Calculated properties

Si3CGe2 (Cm) by revPBE -> density of states within about 0.4 eV of the Fermi energy 0.089 states/eV per atom
monoclinic hafnium oxide(001) slab, 5.2 Å slab by optB88-vdW -> electron affinity (EA) 3.24 eV [expt.: HfO2 (phase not stated): electron affinity 2.5 eV]
SnHf2SiO8 (I-4m2), neutral Hf monovacancy (4-fold site), pure-element reservoirs, 24-atom supercell by PBE -> formation energy E_f 16.83 eV
Ni2GeSi(010) slab (Pmc2_1), 5.7 Å slab by PBE -> calculated band gap 0.00 eV
MgZnO2 (Pmn21), Fe substituting for Zn, under +1% of biaxial strain in the (001) plane ({100} on the underlying tetragonal axes), 1 in 8 by PBEsol -> substitutional energy 1.49 eV
Sn3ZrLa2K2O12 (I4mm) by r2SCAN+D3(BJ)-ATM -> me* 0.42 m_e
CoAg (P4/nmm), (110) surface, 5.8 Å film by PBEsol -> work function φ 4.66 eV
C15 Pt2Na, neutral interstitial O, in the platinum-rich limit, using a cell of 24 atoms by PBE -> formation energy E_f 0.56 eV
SnPb4Te5 (C2/m), neutral antisite Sn on the Te sublattice (next to 5 Pb and 1 Sn), pure-element reservoirs, 30-atom supercell by LDA (remark: doubtful: it includes the strain energy of another functional's geometry) -> formation energy E_f 1.56 eV
SnGeSeTe (Pmc2_1), freestanding sheet, layer count 2 by rev-vdW-DF2 (remark: doubtful) -> cleavage energy 0.49 J m-2
Nb2Ti2C3N (I4/mmm) by PBEsol -> volume per atom 10.3 A^3/atom
A15 triniobium aluminide by PBE (remark: doubtful: the average over energy may be far from the value at the Fermi level itself, and can even change the other way) -> density of states within about 0.4 eV of the Fermi energy 1.305 states/eV per atom